Sr$_{5}$GaO$_{2}$(010) in Cmmm / r2SCAN / surface energy 0.4 J/m2
Zn$_{2}$GaO$_{2}$(BO$_{3}$) in Pbam, (001) surface / r2SCAN / surface energy 0.9 J/m2
Mg2Cu3Si-type Mn$_{2}$Co$_{3}$Ge(20$\bar{2}$3) / r2SCAN / surface energy 2.0 J/m2
Zr2Ni5Rh in Amm2, (122) surface / r2SCAN / surface energy 2.3 J/m2